DFT results

Calculations on Tc on Si's site in beta-Si3N4 (P63/m) (charge +1, spin 1, about Cs symmetry, nucleus: Tc with 4 N at 1.83 to 1.92 Å, part of the defect and with the most spin) with r2SCAN on HSE06 geometries (remark: transition-metal guests' couplings missed their lab check; the orbital term is left out, and may be large) yield an isotropic ⁹⁹Tc hyperfine coupling a of -257 MHz and an axial ⁹⁹Tc hyperfine coupling b (A∥ = a + 2b) of 33.6 MHz.

With r2SCAN on HSE06 geometries, we obtain for technetium replacing gallium in zinc-blende GaP (charge -1, spin 1/2, about C3v symmetry, nucleus: Tc with 4 P at 2.29 to 2.33 Å, part of the defect and with the most spin) (remark: transition-metal guests' couplings missed their lab check; the orbital term is left out, and may be large) an isotropic ⁹⁹Tc hyperfine coupling a of -125 MHz and an axial ⁹⁹Tc hyperfine coupling b (A∥ = a + 2b) of 88.8 MHz.